Relaxed structures from a DFT study of the reaction Co(tmeda)Cl2* → Co(CH3N(CH2)CH2CH2N(CH3)CH3)Cl2* + H* on Si-terminated CoSi2(111) precovered with 8.1 Cl per nm²

They can include metastable forms and reference structures, such as a clean host or a free molecule. Learned potentials proposed many of the starting structures, and made any amorphous part.

A slab (Cl12Co48Si96), relaxed in rev-vdW-DF2 with the first 72 atoms held:
156
Lattice="13.1029 0 0 -6.5515 11.3475 0 0 0 32.5" pbc="T T F"
Si 4.368 0 6
Si 10.919 0 6
Si 1.092 1.891 6
Si 7.643 1.891 6
Si -2.184 3.783 6
Si 4.368 3.783 6
Si 1.092 5.674 6
Si 7.643 5.674 6
Si -2.184 7.565 6
Si 4.368 7.565 6
Si -5.46 9.456 6
Si 1.092 9.456 6
Co 2.184 0 6.772
Co 8.735 0 6.772
Co -1.092 1.891 6.772
Co 5.46 1.891 6.772
Co 2.184 3.783 6.772
Co 8.735 3.783 6.772
Co -1.092 5.674 6.772
Co 5.459 5.674 6.772
Co -4.368 7.565 6.772
Co 2.184 7.565 6.772
Co -1.092 9.456 6.772
Co 5.459 9.456 6.772
Si 0 0 7.544
Si 6.551 0 7.544
Si 3.276 1.891 7.544
Si 9.827 1.891 7.544
Si 0 3.783 7.544
Si 6.551 3.783 7.544
Si -3.276 5.674 7.544
Si 3.276 5.674 7.544
Si 0 7.565 7.544
Si 6.551 7.565 7.544
Si -3.276 9.456 7.544
Si 3.276 9.456 7.544
Si 2.184 0 9.088
Si 8.735 0 9.088
Si -1.092 1.891 9.088
Si 5.46 1.891 9.088
Si 2.184 3.783 9.088
Si 8.735 3.783 9.088
Si -1.092 5.674 9.088
Si 5.459 5.674 9.088
Si -4.368 7.565 9.088
Si 2.184 7.565 9.088
Si -1.092 9.456 9.088
Si 5.459 9.456 9.088
Co 0 0 9.861
Co 6.551 0 9.861
Co 3.276 1.891 9.861
Co 9.827 1.891 9.861
Co 0 3.783 9.861
Co 6.551 3.783 9.861
Co -3.276 5.674 9.861
Co 3.276 5.674 9.861
Co 0 7.565 9.861
Co 6.551 7.565 9.861
Co -3.276 9.456 9.861
Co 3.276 9.456 9.861
Si 4.368 0 10.633
Si 10.919 0 10.633
Si 1.092 1.891 10.633
Si 7.643 1.891 10.633
Si -2.184 3.783 10.633
Si 4.368 3.783 10.633
Si 1.092 5.674 10.633
Si 7.643 5.674 10.633
Si -2.184 7.565 10.633
Si 4.368 7.565 10.633
Si -5.46 9.456 10.633
Si 1.092 9.456 10.633
Si 0.001 0.001 12.135
Si 6.552 0.001 12.135
Si 3.277 1.893 12.135
Si 9.828 1.893 12.135
Si 0.001 3.784 12.135
Si 6.552 3.784 12.135
Si -3.275 5.675 12.135
Si 3.276 5.675 12.135
Si 0.001 7.566 12.135
Si 6.552 7.566 12.135
Si -3.275 9.458 12.135
Si 3.277 9.458 12.135
Co 4.373 0.01 13.018
Co 10.925 0.01 13.017
Co 1.098 1.901 13.018
Co 7.649 1.901 13.017
Co -2.178 3.792 13.017
Co 4.373 3.792 13.017
Co 1.098 5.684 13.017
Co 7.649 5.683 13.018
Co -2.178 7.575 13.017
Co 4.373 7.575 13.018
Co -5.454 9.466 13.017
Co 1.097 9.466 13.017
Si 5.459 1.89 13.548
Si 12.01 1.89 13.548
Si 2.183 3.781 13.548
Si 8.735 3.781 13.548
Si -1.093 5.672 13.548
Si 5.459 5.672 13.548
Si 2.183 7.564 13.548
Si 8.734 7.564 13.548
Si -1.093 9.455 13.548
Si 5.459 9.455 13.548
Si -4.368 11.346 13.548
Si 2.183 11.346 13.548
Si 0.657 1.139 15.296
Si 7.209 1.139 15.296
Si 3.933 3.03 15.296
Si 10.485 3.03 15.296
Si 0.657 4.921 15.296
Si 7.209 4.921 15.296
Si -2.618 6.812 15.296
Si 3.933 6.812 15.296
Si 0.657 8.704 15.296
Si 7.209 8.704 15.296
Si -2.618 10.595 15.296
Si 3.933 10.595 15.296
Co 5.015 1.122 15.609
Co 11.567 1.122 15.61
Co 1.74 3.013 15.609
Co 8.291 3.013 15.61
Co -1.536 4.904 15.61
Co 5.016 4.905 15.609
Co 1.74 6.796 15.61
Co 8.291 6.796 15.61
Co -1.536 8.687 15.61
Co 5.015 8.687 15.61
Co -4.812 10.578 15.61
Co 1.74 10.578 15.61
Si 2.827 1.115 16.631
Si 9.379 1.115 16.631
Si -0.448 3.006 16.631
Si 6.103 3.006 16.63
Si 2.827 4.897 16.63
Si 9.379 4.897 16.631
Si -0.449 6.788 16.631
Si 6.103 6.788 16.631
Si -3.724 8.68 16.631
Si 2.827 8.68 16.631
Si -0.448 10.571 16.631
Si 6.103 10.571 16.631
Cl 2.853 1.159 18.692
Cl 9.405 1.159 18.692
Cl -0.422 3.05 18.692
Cl 6.129 3.055 18.691
Cl 2.856 4.944 18.691
Cl 9.406 4.942 18.692
Cl -0.423 6.833 18.692
Cl 6.129 6.833 18.692
Cl -3.698 8.725 18.692
Cl 2.853 8.725 18.692
Cl -0.423 10.616 18.692
Cl 6.129 10.616 18.692
